DFT results

threefold-coordinated N with a dangling bond (bonded to two Si and one Al) near Si3N4/Al0.25Ga0.75N interfaces on polar Al0.25Ga0.75N faces, 1.2 Å into the amorphous Si3N4 from interface 1, the metal face, (0001), of Al0.25Ga0.75N against Si3N4, total charge 0, reaction: N-H + H′2 → N-H′ + HH′
functional: r2SCAN meta-GGA
remark: one path at one site in one model; an end point may not be fully relaxed; more than one step, with one saddle converged; the path dips below its end; not checked against measurements
reverse reaction barrier: 1.21 eV

O vacancy near the interface of a-Al2O3 on In2O3(001) in the bixbyite (Ia-3) structure, 7.3 Å into the bixbyite In2O3 from interface 1, total charge 0, reaction: the O vacancy + H2 → 2 H on its cations
functional: r2SCAN meta-GGA
remark: one path at one site in one model; an end point may not be fully relaxed; may include a change elsewhere in the stack; not checked against measurements
reverse reaction barrier: 1.36 eV

hydroxylated monoclinic HfO2(-111), with 2.3 terminal OH, 2.3 bridging OH and 2.3 H2O per nm², reaction O-H* + SiMe3(NMe2) → O-SiMe3* + HNMe2 (first ligand exchange), calculated in a cell of 1.31 square nanometers
functional: RPBE//r2SCAN+rVV10
remark: r2SCAN+rVV10 missed its lab check on barriers; a higher saddle may lie on the way; a lower path may exist; the by-product is still bonded
reverse barrier from the adsorbed products: -0.20 eV

oxygen vacancy (V_O) in the vicinity of the GeO2/Ge(001) interface, 0.6 Å into the amorphous GeO2 from interface 1, total charge 0, reaction: Ge-Ge + HF → Ge-F + H-Ge
functional: RPBE
remark: one path at one site in one model; the bonds that change differ from those named; may include a change elsewhere in the stack; the products have a lower arrangement; not checked against measurements
reverse reaction barrier: 1.16 eV
EFS − EIS: -0.44 eV

a Si dangling bond (backed by three C) near the interface of SiO2 on 4H-SiC(11-20), 0.8 Å into the 4H-SiC from interface 2, total charge 0, reaction: Si-H → bare Si + H in a nearby bond
functional: r2SCAN meta-GGA
remark: one path at one site in one model; the bonds that change differ from those named; an end point may not be fully relaxed; a higher saddle may be missing; more than one step, with one saddle converged; the path dips below its end; the same calculation in HSE06 missed its lab check
reverse reaction barrier: 1.31 eV

oxygen vacancy (V_O) close to the interface between amorphous SiO2 and amorphous InGaZnO4 (model 2), 1.2 Å into the amorphous InGaZnO4 from interface 1, total charge 0, reaction: the O vacancy + H2 → 2 H on its cations
functional: r2SCAN+rVV10
remark: one path at one site in one model; the products have a lower arrangement; not checked against measurements
reverse reaction barrier: 0.79 eV
EFS − EIS: 0.34 eV

a regular O atom near the interface of amorphous Al2O3 on amorphous In3GaZn2O8, 4.2 Å into the amorphous In3GaZn2O8 from interface 2, total charge +1, reaction: O-H → H on another O, sought towards the channel's middle
functional: HSE06 hybrid DFT
remark: one path at one site in one model; the products have a lower arrangement; not checked against measurements
reverse reaction barrier: 0.48 eV
EFS − EIS: -0.27 eV

an O vacancy near the interface of amorphous HfO2 on amorphous InGa3Zn2O8, 1.0 Å into the amorphous HfO2 from interface 1, total charge 0, reaction: the O vacancy + H2 → 2 H on its cations
functional: RPBE
remark: one path at one site in one model; the H2 is bound to the site; not checked against measurements
reverse reaction barrier: 1.32 eV